| Compound | Symmetry | System | Functional | Remark | Result |
|---|---|---|---|---|---|
| CsLiMoO$_{4}$ | #216 | holes | HSE06+SOC | - | Seebeck coefficient at room temperature and a carrier concentration of 1e+18 cm⁻³ 808 uV/K; Seebeck coefficient at room temperature and a carrier concentration of 1e+19 cm⁻³ 610 uV/K; Seebeck coefficient at room temperature and a carrier concentration of 1e+20 cm⁻³ 411 uV/K; Seebeck coefficient at room temperature and a carrier concentration of 1e+21 cm⁻³ 213 uV/K |
| Ag$_{3}$PSe$_{4}$ | #31 | electrons | r2SCAN+SOC | The undoped crystal's own electrons and holes change the coefficient by 10 μV/K or more up to 10¹⁸ per cm³ at 900 K, and the second set's often at heavier doping and lower temperature too. Those values hang on the gap, and on giving electrons and holes the same relaxation time. r2SCAN usually makes a gap too narrow. HSE06 gives these bands a gap of 1.40 eV | Seebeck coefficient at room temperature and a carrier concentration of 1e+18 cm⁻³ -280 uV/K; Seebeck coefficient at room temperature and a carrier concentration of 1e+19 cm⁻³ -112 uV/K; Seebeck coefficient at room temperature and a carrier concentration of 1e+20 cm⁻³ -34 uV/K |
| Cu1 La3 Se7 Sn1 | No. 173 | free carriers (electrons) | r2SCAN+SOC | - | Seebeck coefficient at room temperature and a carrier concentration of 1e+18 cm⁻³ -524 uV/K; Seebeck coefficient at room temperature and a carrier concentration of 1e+19 cm⁻³ -328 uV/K; Seebeck coefficient at room temperature and a carrier concentration of 1e+20 cm⁻³ -154 uV/K; Seebeck coefficient at room temperature and a carrier concentration of 1e+21 cm⁻³ -31 uV/K |
| anti-NiAs-type RhB | - | electrons | r2SCAN+SOC | The undoped crystal's own electrons and holes change the coefficient by 10 μV/K or more up to 10²¹ per cm³ at 300 K, up to 10²¹ at 600 K and up to 10²¹ at 900 K, and the second set's often at heavier doping and lower temperature too. Those values hang on the overlap, and on giving electrons and holes the same relaxation time. r2SCAN can close a real gap. HSE06 gives these bands no gap | Seebeck coefficient at room temperature and a carrier concentration of 1e+18 cm⁻³ 0 uV/K; Seebeck coefficient at room temperature and a carrier concentration of 1e+19 cm⁻³ 0 uV/K; Seebeck coefficient at room temperature and a carrier concentration of 1e+20 cm⁻³ 0 uV/K; Seebeck coefficient at room temperature and a carrier concentration of 1e+21 cm⁻³ 0 uV/K |
| SnGe(PO$_{4}$)$_{2}$ | #12 | holes | HSE06+SOC | - | Seebeck coefficient at room temperature and a carrier concentration of 1e+18 cm⁻³ 695 uV/K; Seebeck coefficient at room temperature and a carrier concentration of 1e+19 cm⁻³ 497 uV/K; Seebeck coefficient at room temperature and a carrier concentration of 1e+20 cm⁻³ 301 uV/K; Seebeck coefficient at room temperature and a carrier concentration of 1e+21 cm⁻³ 121 uV/K |
| CaAg$_{6}$F$_{8}$ | #148 | holes | r2SCAN+SOC | The undoped crystal's own electrons and holes change the coefficient by 10 μV/K or more up to 10¹⁸ per cm³ at 600 K and up to 10¹⁹ at 900 K, and the second set's often at heavier doping and lower temperature too. Those values, of which some even have their sign reversed, hang on the gap, and on giving electrons and holes the same relaxation time. r2SCAN usually makes a gap too narrow. HSE06 gives these bands a gap of 2.36 eV; The holes are so heavy that they may hop rather than move in bands, which the calculation assumes | Seebeck coefficient at room temperature and a carrier concentration of 1e+18 cm⁻³ 790 uV/K; Seebeck coefficient at room temperature and a carrier concentration of 1e+19 cm⁻³ 592 uV/K; Seebeck coefficient at room temperature and a carrier concentration of 1e+20 cm⁻³ 393 uV/K; Seebeck coefficient at room temperature and a carrier concentration of 1e+21 cm⁻³ 194 uV/K |
| BiGaO$_{2}$S | #99 | electrons | HSE06+SOC | - | Seebeck coefficient at room temperature and a carrier concentration of 1e+18 cm⁻³ -357 uV/K; Seebeck coefficient at room temperature and a carrier concentration of 1e+19 cm⁻³ -170 uV/K; Seebeck coefficient at room temperature and a carrier concentration of 1e+20 cm⁻³ -49 uV/K |
| C$_{4}$H$_{12}$CaO$_{10}$ | #2 | electrons | HSE06+SOC | The electrons are so heavy that they may hop rather than move in bands, which the calculation assumes | Seebeck coefficient at room temperature and a carrier concentration of 1e+18 cm⁻³ -683 uV/K; Seebeck coefficient at room temperature and a carrier concentration of 1e+19 cm⁻³ -485 uV/K; Seebeck coefficient at room temperature and a carrier concentration of 1e+20 cm⁻³ -288 uV/K; Seebeck coefficient at room temperature and a carrier concentration of 1e+21 cm⁻³ -106 uV/K |